Computed values

TiMo2IrO8 [P2/m]
functional: DFT (PBE)
remark: doubtful
density of states within about 0.4 eV of the Fermi energy: 0.416 states/eV per atom
largest on-site spin moment: 1.277 μB

alpha-Zr [P63/mmc], neutral N interstitial, 36-atom cell
functional: DFT-LDA
density of states within about 0.4 eV of the Fermi energy: 1.075 states/eV per atom